Computed values

Hf2FeGa3 intermetallic (space group #194) by r²SCAN + SOC → magnetocrystalline anisotropy coefficient -4.38 MJ/m³, E_MCA -2.6 meV per magnetic atom
sodium lithium cobalt bromide (NaLiCoBr4) (space group #82) by r²SCAN+U+rVV10 shifted to the HSE06 gap → n(0) 1.72, optical dielectric constant 2.95, optical constant n at 589 nm 1.75, Δn (long-wavelength limit) 0.054, Δn at 589 nm 0.060, Abbe number (ν_d) 31